Computed values

formula  symmetry  theory  average distance from the Cr site to the atoms in its nearest-neighbour shell [Å]
MnCrOS  Pm  DFT (PBE)  1.923